Ta₇Ge (space group Fmmm, #69) by DFT-r2SCAN → lattice constant a 6.577 Å, lattice constant b 6.581 Å, lattice constant c 13.15 Å, density 15.63 g/cm³, mean distance to the nearest neighbour 2.826 Å, mean distance from Ge to its 8 nearest neighbours 2.856 Å
MgCo2Sn (space group P4/mmm), Ga substituting for Sn, 1 in 8 by DFT-r2SCAN (remark: doubtful) → lattice constant a 4.212 Å, lattice constant c 3.127 Å, mean distance from the doped site to its 14 nearest neighbours 2.748 Å, change in volume per atom 0.255 %
HfZr₂TiTe₈ (space group P2/m, #10) by r2SCAN+D3(BJ) → lattice constant a 6.709 Å, lattice constant b 7.854 Å, lattice constant c 6.789 Å, density 6.636 g/cm³, mean distance to the nearest neighbour 2.833 Å, β of the conventional cell 90.00 °
ZrMoSi₄C₆ (space group Pmm2, #25), Sc substitutional on Zr (Sc_{Zr}), substitution level 1/4 by DFT-r2SCAN → lattice constant a 3.155 Å, lattice constant b 3.173 Å, lattice constant c 13.97 Å, mean distance from the doped site to its 4 nearest neighbours 2.178 Å, change in volume per atom -0.239 %
Hf2Zr2WC5 (space group R3m), Na substituting for Hf (site 2 of 2), 1 in 6 by DFT-r2SCAN → lattice constant a 3.262 Å, lattice constant c 40.03 Å, mean distance from the doped site to its 6 nearest neighbours 2.447 Å, change in volume per atom 0.825 %
Sc₂Ru₃Co (space group R3̄m, #166), Ni substitutional on Co (Ni_{Co}), substitution level 1/4 by DFT-r2SCAN → lattice constant a 5.119 Å, lattice constant c 12.32 Å, mean distance from the doped site to its 6 nearest neighbours 2.533 Å, change in volume per atom -0.095 %
ZnIn₂SnAs₄ (space group I4̄2m, #121), Au substitutional on Zn (Au_{Zn}), substitution level 1/4 by DFT-r2SCAN → lattice constant a 5.979 Å, lattice constant c 12.11 Å, mean distance from the doped site to its 4 nearest neighbours 2.527 Å, change in volume per atom 0.685 %
Ba₂LaNbO₆ (space group C2/m, #12) by DFT-HSE06 → lattice constant a 10.49 Å, lattice constant b 6.080 Å, lattice constant c 6.144 Å